compound  symmetry  case  method  remark  total energy with respect to the NaCl-type structure [meV per atom]
BiTe  P63/mmc  -  GFN1-xTB (tight binding)  -  56.98
NbC  P-6m2  -  LDA  doubtful: it includes the strain energy of another functional's geometry  430.5
sphalerite zinc selenide  -  sphalerite-type input structure  HSE06  doubtful: it includes the strain energy of another functional's geometry  -329.7
titanium carbide (TiC)  P-6m2, no. 187  -  PET-MAD-S 1.6 (machine-learned potential)  -  710.2